First-principles data

Calculations on orthorhombic ScCuBe4 (201) in Cmmm with DFT (PBEsol) yield an E_surf of 2.26 J m⁻².
Calculations on the (210) facet of orthorhombic (NO)(BF4) in P212121 with r2SCAN+rVV10 yield an E_surf of 0.25 J m⁻².
With r2SCAN meta-GGA, we obtain for trigonal MgAs2O6 (11-22) in P-31m an E_surf of 1.14 J m⁻².
With r2SCAN meta-GGA, we obtain for the (11-24) surface of YZnSi in P63/mmc an E_surf of 1.39 J m⁻².
Calculations on monoclinic ordered Ge0.75Si0.25O2 (001) in C2/m with r2SCAN meta-GGA yield an E_surf of 1.21 J m⁻².
Calculations on the (100) surface of CsCuO in Pnma with r2SCAN+U yield an E_surf of 0.19 J m⁻².
With r2SCAN meta-GGA, we obtain for the (10-11) surface of BeGaBO4 in R-3 an E_surf of 1.03 J m⁻².
Calculations on orthorhombic CaDyLuTa2WN6 (001) in C2221 with r2SCAN meta-GGA yield an E_surf of 2.47 J m⁻².
Calculations on tetragonal Tb2InGe2 (211) in P4/mbm with r2SCAN meta-GGA yield an E_surf of 0.92 J m⁻².
Calculations on orthorhombic Ba2PbTiO6 (010) in Amm2 with r2SCAN meta-GGA yield an E_surf of 0.90 J m⁻².
With r2SCAN+rVV10, we obtain for the (100) surface of Mg4HgCd2ZnSb16 in P1 an E_surf of 0.54 J m⁻².
Calculations on the (102) surface of ScTc2SiC in Cmcm with r2SCAN meta-GGA yield an E_surf of 1.96 J m⁻².